{"compound": "TiN (100), bare", "system": "tricarbonyl(trimethylenemethane)ruthenium adsorbed on a full inhibitor layer of benzenethiol (bound by PhSH → C6H5S* + ½ H2; 2.8 per nm²), less one molecule per cell,, 1.78 nm² surface unit cell", "method": "r2SCAN+rVV10", "remark": "its electronic state is in doubt", "shortest O–Ti distance between the molecule and the surface (O in the molecule, Ti in the surface) [angstrom]": 2.33, "elevation of the precursor's Ru above the highest non-hydrogen atom of the undisturbed layer [angstrom]": 1.9, "sum of the Bader net atomic charges over the adsorbed molecule [e]": -0.05}